First-principles data

1. Pt3NbTa2 [Pmma], (011)-oriented surface: r2SCAN electron work function 4.8 eV
2. Ta2HfC [Cmmm], (041)-oriented surface: r2SCAN+rVV10 electron work function 3.3 eV
3. TaZr5Si4 [P4/m], (201)-oriented surface: r2SCAN+rVV10 electron work function 4.1 eV
4. NbTe5 [Cmcm], (010)-oriented surface: r2SCAN electron work function 4.4 eV
5. lithium monosilicide [I41/a], (110)-oriented surface: r2SCAN electron work function 3.7 eV
6. Cu17Y2 [R-3m], (10-11)-oriented surface: r2SCAN electron work function 4.0 eV
7. ZrPdZn [P63/mmc], (11-23) surface: r2SCAN electron work function 3.8 eV
8. L12 TiPd3 [Pm-3m], (221) surface: r2SCAN electron work function 4.5 eV
9. In2Ti6O [C2/m], (001)-oriented surface: r2SCAN electron work function 4.4 eV
10. AgY2S [Cmcm], (010)-oriented surface: r2SCAN electron work function 2.6 eV
11. titanium [P4132], (110)-oriented surface: r2SCAN electron work function 3.7 eV [expt.: Ti (P63/mmc): work function 4.33 eV (clean surface in vacuum)]
12. Ru2Mo [C2/m], (101)-oriented surface: r2SCAN electron work function 4.5 eV
13. ReW3 [Fm-3m], (110)-oriented surface: PBEsol electron work function 5.0 eV
14. Mn3GeC [Pm-3m], (310)-oriented surface: r2SCAN electron work function 4.2 eV
15. Th2Ge [I4/mcm], (111)-oriented surface: r2SCAN+rVV10 electron work function 3.3 eV
16. Ni3Lu2Si [P63/mmc], (10-10)-oriented surface, ISPIN = 1: r2SCAN electron work function 3.4 eV
17. Rh4Fe3Si [R-3m], (01-18)-oriented surface: r2SCAN electron work function 4.8 eV
18. Zn2RhCe [Cmcm], (113)-oriented surface: r2SCAN electron work function 3.5 eV
19. Sc2AsSe [P63/mmc], (10-10)-oriented surface: PBEsol electron work function 3.8 eV
20. NbPdGe [Pnma], (112) surface: r2SCAN electron work function 4.7 eV
21. ScZr2Ni [Cmcm], (010) surface, no spin: r2SCAN electron work function 3.9 eV
22. Sn3Hf5 [P63/mcm], (10-11)-oriented surface: r2SCAN electron work function 3.8 eV
23. Ti6PtBi [Pm-3], (221) surface: r2SCAN electron work function 3.5 eV
24. TiTaAl6 [P4/mmm], (112) surface: r2SCAN electron work function 4.2 eV
25. Ta2Si [Fddd], (101) surface: r2SCAN electron work function 4.5 eV
26. InZr3C2 MAX phase, (10-10)-oriented surface: r2SCAN electron work function 3.5 eV
27. Pt4KGe2 [P42/mnm], (211)-oriented surface: r2SCAN+rVV10 electron work function 3.5 eV
28. Al4CuCo3 [P4/mmm], (001)-oriented surface: r2SCAN electron work function 4.5 eV
29. BiPdBa [P-6m2], (11-22)-oriented surface: r2SCAN electron work function 2.8 eV
30. La2SbBr2 [R-3m], (0001)-oriented surface: r2SCAN+rVV10 electron work function 3.8 eV
31. D8m pentavanadium trisilicide, (213)-oriented surface: r2SCAN electron work function 4.4 eV
32. Ir2AlO6 [P42/mnm], (103)-oriented surface: r2SCAN electron work function 5.9 eV